Computed values

According to DFT-r2SCAN, an extra La atom in borosilicate glass with four B to 15 Si (charge +1, mean over cells' lowest sites) (remark: this method missed its lab check; the glass is a bond-switching model) has a shortest interatomic distance from La of 2.15 Å.